According to DFT-r2SCAN, an O vacancy near the interface of nitrided SiO2 on the polar faces of 4H-SiC (5.6 Å into the amorphous SiO2 from interface 1, the Si face, (0001), of 4H-SiC against nitrided SiO2, total charge 0, reaction: Si-Si + HF → Si-F + H-Si) (remark: one path at one site in one model; may include a change elsewhere in the stack; the climb out of an intermediate well exceeds this barrier; more than one step, with one saddle converged; not checked against measurements) has an E$_{a}$ (forward) of 1.44 eV.